First-principles data

Q: What does DD-RSH-CAM give for lithium thulium oxide (space group I41/amd) (remark: 4f levels left out)?
A: The computed band gap is 7.80 eV.

Task: estimate the r2SCAN result for the hafnium molybdenum nitride Hf2Mo2N (space group P4/mmm).
Answer: formation energy -0.83 eV per atom

Task: estimate the HSE06 result for NiMnAl2O6 (space group R3).
Answer: Young's modulus in HSE06 348 GPa, shear modulus 138.3 GPa and bulk modulus in HSE06 241 GPa

Task: estimate the r2SCAN+rVV10 result for CTeO5 (space group P4/nmm).
Answer: net magnetic moment 0.00 μB per atom

Task: estimate the r2SCAN result for ordered TiNb4Te1.5Se6.5 (space group P3m1).
Answer: volume 21.6 Å³ per atom

Q: What does r2SCAN give for BeInAlSiS6 (space group P31)?
A: The formation energy is -0.93 eV per atom.

Q: What does r2SCAN give for Nb5Fe3 intermetallic (space group I4/mcm)?
A: The density is 8.33 g/cm³, the cohesive energy is 5.64 eV/atom and the states at Fermi level is 0.945 per eV per atom.

Q: What does r2SCAN+rVV10 give for Mg2CrBi intermetallic (space group I4/mmm)?
A: The computed band gap is 0.00 eV.